Simulation summary

PET-OMAD-S (machine-learned potential) gives orthorhombic yttrium scandium indium nitride (YSc₃InN₅) [Imm2] a volume of 12 Å³ per atom.
r2SCAN+D3(BJ) predicts that rhombohedral AgBiPCl [R3m] has a volume of 23 Å³ per atom.
DFT-PBE gives tetragonal Sn₂GeC [P-4m2] a volume of 23 Å³ per atom.
DFT-PBEsol predicts that tetragonal ordered Rb₀.₅K₀.₅LaMg₂O₄ [I4/mmm] has a volume of 15 Å³ per atom.